cubic NiCaBaSbO6 [F-43m, cubic] by BLYP (remark: doubtful: the cell and its end members may not have kept one structure) => alloy formation enthalpy from the Fm-3m parent compounds Ba2NiSbO6 and Ca2NiSbO6 21.95 meV/atom
monoclinic In2Al2AsSb3 [C2, monoclinic] by PBEsol => atomic volume 30.0 Å³/atom
rhombohedral RbCsS [R-3m, rhombohedral] by DSH => calculated E_gap 4.28 eV
VGaCo2 [P4/mmm] by LDA => DOS within ~0.2 eV of EF 1.276 states/eV per atom, avg. Fermi velocity vF 1.873 10⁵ m/s, near-EF spin polarization 12.97 %, largest atomic spin magnetic moment 0.470 Bohr magnetons
monoclinic RbCs2Br3F6 [C2/m, monoclinic] by PET-MAD-S 1.6 (machine-learned potential) => formation energy -1.96 eV atom⁻¹
Mg5Pd [P-62m] by HSE06 (remark: without LO-TO splitting) => maximum zone-center phonon frequency (no LO-TO splitting) 301 cm^-1
trigonal ScHgRbF6 [P312, trigonal] by SevenNet-0 (machine-learned potential) => lowest q = 0 optical phonon frequency ν_opt (minus sign if imaginary) 42.35 cm^-1
cubic PbSn7Rh4 [P-43m, cubic] by r2SCAN => mass density 9.259 g/cm^3, mean nearest-neighbour distance 2.737 Å, lattice parameter along the a axis 6.383 Å, average bond length from Sn to its 4 closest atoms 2.753 Å, average bond length from Pb to its 4 closest atoms 2.844 Å
tetragonal Sn3GeO8 [P-4m2, tetragonal], (110) biaxial strain, ε = -1% by DD-PBE0 => calculated E_gap 3.78 eV
monoclinic Ti2HfScC4 [P2/m, monoclinic] by PBEsol (remark: without LO-TO splitting) => maximum zone-center phonon frequency (no LO-TO splitting) 693 cm^-1
Ba3Pt3Al2ZnIn3 [Cm] by HSE06 => DOS within ~0.4 eV of EF 0.449 states/eV per atom, alloy formation enthalpy from the R3m parent compounds BaPtZnIn and BaPtAlIn -8.666 meV/atom
triclinic Al5Zn [P-1, triclinic] by PBEsol (remark: doubtful: the cells may differ in a second way, such as a distortion that only some of them made, so their differences needn't come from the stated change) => EPC constant λ 0.443, electronic mean free path ℓ at 300 K 17.14 nm